First-principles data

Calculations on the (010) face of Al₂CFe₂La₂ [C2/m] (6.3 Å thick film) with MACE-MPA-0 (machine-learned potential) yield a specific surface energy of 1.26 J/m².

Calculations on the (112̄0) face of BaBiHMg [P3m1] (7.2 Å thick film) with HSE06 hybrid DFT yield an electron affinity (EA) of 2.58 eV.

With r2SCAN meta-GGA, we obtain for the point defect Ti_Y in O₄ScY [Cm] (with 25% titanium) a lattice parameter along the a axis of 6.568 Å, a cell length b of 3.531 Å, a lattice parameter c of 5.908 Å, an average distance from the impurity site to the 7 nearest atoms of 2.063 Å and an atomic volume change ΔΩ/Ω_0 of -3.511 %.

Calculations on the point defect Zn_In in indium vanadate-V (1 out of 4) with HSE06 hybrid DFT yield a calculated largest gap near E_F of 2.345 eV, a calculated HOMO-LUMO gap of 0.136 eV, a total spin moment per cell of 1 μB and a largest local magnetic moment (spin contribution) of 0.169 μB.

With r2SCAN+D3(BJ), we obtain for the point defect Si_Al in AlGa₃SSe₃ [P6₃mc] (1 out of 6) a lattice parameter along the a axis of 3.702 Å, a lattice parameter c of 31.87 Å, an average distance from the impurity site to the 4 nearest atoms of 2.396 Å and an atomic volume change ΔΩ/Ω_0 of -0.712 %.

Calculations on Sb substituting for Te (site 1 of 4) in Ge4STe3 [Cm] (1 in 12) with r2SCAN meta-GGA yield a lattice parameter along the a axis of 23.96 Å, a cell length b of 8.061 Å, a lattice parameter c of 4.432 Å, an average distance from the impurity site to the 6 nearest atoms of 2.982 Å and an atomic volume change ΔΩ/Ω_0 of -0.456 %.

With HISS, we obtain for a neutral Sc vacancy in Sc3PtGa5 [P-62m] (27-atom cell) a mean density of states in a window of roughly ±0.4 eV centred on E_F of 0.239 states/eV per atom.

With r2SCAN meta-GGA, we obtain for the point defect Ta_Zn in LN-type zinc metastannate (1 out of 8) a calculated largest gap near E_F of 1.134 eV and a calculated HOMO-LUMO gap of 0.000 eV. Experiment gives undoped ZnSnO3 (R3c) a band gap of 3.4 eV.

Calculations on a sheet of As4S3Te3 [Cm] (2 layers) with r2SCAN+D3(BJ) (remark: doubtful: the gap is so narrow that the bands may be inverted) yield a hole effective mass m_h* harmonically averaged over directions of 0.392 m0.

Calculations on MoReS₂Te₂ [Imm2] with DFT-LDA yield a mean density of states in a window of roughly ±0.4 eV centred on E_F of 0.431 states/eV per atom.

With PET-OMat-S (machine-learned potential), we obtain for Ag₂CeK₂S₄ [C2/m] an enthalpy of formation of -1.13 eV atom⁻¹.

With DFT (PBEsol), we obtain for SiTaV₄ [Cmmm] an enthalpy of formation of -0.18 eV atom⁻¹.

With HISS, we obtain for Ge₃MoNb₄ [I4/mcm] a calculated band gap E_g of 0.00 eV.

Calculations on the point defect Pb_Ti (site 2 of 4) in Cr₃N₇Ti₄ [I4mm] (with 25% lead) with r2SCAN meta-GGA (remark: not the ground state) yield a mean density of states in a window of roughly ±0.4 eV centred on E_F of 0.260 states/eV per atom, a spin polarisation near the Fermi level of 2.98 %, a total spin moment per cell of 8.004 μB and a largest local magnetic moment (spin contribution) of 2.723 μB.

With HSE06 hybrid DFT, we obtain for the (010) surface of K2PbSSe [P21/m] (8.6 Å film) a calculated band gap E_g of 2.65 eV.

With WC, we obtain for the (010) surface of Pd13Si2 [P-1] (12.0 Å film) a mean density of states in a window of roughly ±0.2 eV centred on E_F of 0.785 states/eV per atom.